Calculated properties

Crystal  Symmetry  Case  Functional  Remark  Result
single Ru adatom on the Co(0001) surface whose outermost layer is one-quarter Zr  -  -  transition-state theory on RPBE  not checked against measurements; the added element's arrangement is assumed  rate per path of hopping in the easiest direction (25 °C) 0.077 s⁻¹; rate per path of hopping in the easiest direction (100 °C) 47 s⁻¹; rate per path of hopping in the easiest direction (250 °C) 71000 s⁻¹; rate per path of hopping in the easiest direction (400 °C) 4.1e+06 s⁻¹
reaction Ru(acac)* → Ru* + acac* on Ru/Si-terminated CsCl-type RuSi(110)  -  acac: acetylacetonate  r²SCAN+rVV10//rev-vdW-DF2  this method puts whole depositions too far uphill  reaction energy (each species adsorbed separately) 0.63 eV
symmetric tilt grain boundary (3 3 10)[1-10] of C11b-type MoSi2  -  -  r2SCAN  not checked against measurements  grain boundary energy 2.163 J/m²; excess volume per area 0.26 Å
Na2HgPb  Cmcm  r2SCAN structure, axes c < b < a  r²SCAN with spin–orbit coupling  -  ballistic conductance per area (across the (001) plane) 0.111 ×10¹⁵ S/m²; ballistic conductance per area (across the (100) plane) 0.0373 ×10¹⁵ S/m²; ballistic conductance per area (across the (010) plane) 0.104 ×10¹⁵ S/m²; ballistic conductance per area (across the (110) plane) 0.0852 ×10¹⁵ S/m²; ballistic conductance per area (across the (101) plane) 0.0964 ×10¹⁵ S/m²; ballistic conductance per area (across the (011) plane) 0.102 ×10¹⁵ S/m²